Crystal & System & Theory & Remark & Electric quadrupole coupling constant C_Q of the O-17 nucleus [MHz] & Quadrupolar asymmetry parameter ηQ \\
\hline
low-density non-crystalline InGaZnO₄ (mass density 5.24 g/cm³) & O atom (bonded to 2 In, 1 Ga and 1 Zn; 2.97 Å from the defect) at an O vacancy holding two H (charge +2; as one H on metal and a hydroxyl; the missing O was bonded to 2 In and 1 Ga; nearest metals Ga at 1.8 Å, In at 2.3 Å, In at 2.4 Å, Ga at 3.2 Å and In at 3.4 Å) & r²SCAN & such values missed their lab check; a learned potential made the glass & -4.01 & 0.69 \\